Computed values

| compound | method | remark | thermochemical threshold at 0 K [eV] |
|---|---|---|---|
| the gas-phase dissociative electron attachment e⁻ + PO2H → P(O)H⁻ + O | PBE0-D3(BJ)//ωB97X-D3(BJ) | not checked against measurements | 4.55 |